amorphous InGaZnO4 surface model (OH coverage = 6.9 nm⁻²), band of the bend of OH bonded to two Zn (mixed with the Mo-O stretch of O bonded to Ga and Mo; one mode per cell) at the reacting site before the step O-H* + O-MoO2Cl* → (O)2MoO2* + HCl (earlier: MoO2Cl2 binds at O-H and loses Cl as HCl), 1.2 nm² cell; r2SCAN+rVV10 (remark: one small patch, and a learned potential made the glass); fraction of the band's vibrational character from the assigned motion: 63 %
trimethylsilylated α-cristobalite SiO2(101) (2.4 OSiMe3/nm², 2.4 OH/nm²), band of the bend of OH bonded to Si (mixed with the rock of CH3 bonded to Si; 2 modes per cell) at the reacting site before the step O-H* + HfCl4 → O-HfCl3* + HCl, 1.6 nm² cell; r2SCAN+rVV10 (remark: one of several forms of this termination); fraction of the band's vibrational character from the assigned motion: 56 %